Simulation summary

zirconium monoarsenide [F-43m] / GGA-PBE / density of states within about 0.2 eV of the Fermi energy 0.683 states/eV per atom / average electron speed at the Fermi level 4.374 10⁵ m/s
SnGe3 [R3m], -1% uniaxial strain parallel to [0001] / GGA-PBE / volume 27.0 Å3/atom
InCu7O4 [C2/m] / GGA-PBE / minimum distance from O to its nearest neighbors 1.854 Å / longest O bond length in the first coordination shell 1.889 Å
Ta2NbW3 [Cmmm], +1% biaxial strain parallel to (001) / r²SCAN / volume 17.0 Å3/atom
1T-nickel ditelluride, -0.75% biaxial strain parallel to (10-10) / r²SCAN+rVV10 / density of states within about 0.2 eV of the Fermi energy 0.495 states/eV per atom / average electron speed at the Fermi level 6.287 10⁵ m/s
AlGa3O6 [Cm], +0.75% biaxial strain parallel to (001) / PET-MAD-S 1.6+D3(BJ) (machine-learned potential) / volume 10.2 Å3/atom
face-centered cubic palladium / GGA-PBEsol / density of states within about 0.2 eV of the Fermi energy 2.141 states/eV per atom / average electron speed at the Fermi level 2.955 10⁵ m/s
Zn6S5Se [P3m1], -3% biaxial strain parallel to (0001) / HSE06@PBE / calculated band-gap energy 2.63 eV
NiSi [Cmmm] / SevenNet-l3i5 (machine-learned potential) (remark: doubtful: it relaxed to a cell whose proportions differ from the given one's by over 8%) / formation energy from the elements -0.29 eV per atom [measured: NiSi (Pnma): formation enthalpy -89.6 kJ/mol (298 K)]
Fe2MnPt3Ni2 [Cmmm] / SevenNet-0 (machine-learned potential) / frequency of the lowest Γ-point optical mode (negative values denote imaginary frequencies) 40.45 1/cm
HfSnSi2O8 [P2], +2% biaxial (010) strain at constant perpendicular cell length / r²SCAN / m_e* 0.46 mₑ
high-temperature hexagonal cesium copper trichloride [P6_3/mmc], pressurized to 2 GPa / GGA-PBE / dilatation ΔV/V -9.834 %
Ba2SrTi3O9 [Cmmm], pressurized to 20 GPa / GGA-PBEsol / volume 11.3 Å3/atom
selenium [P3_121] / GGA-PBE (remark: doubtful: it relaxed to a cell whose proportions differ from the given one's by over 8%) / bulk modulus B_0 10 GPa [measured: bulk modulus 9.1 GPa (hexagonal, 298 K)]
B5N3As2 [R3m] / DFT-LDA (remark: doubtful: it includes the strain energy of another functional's geometry) / formation energy from the elements -0.30 eV per atom
Sc2AlP3 [P-6m2], pressurized to 7.5 GPa / r²SCAN / dilatation ΔV/V -6.379 %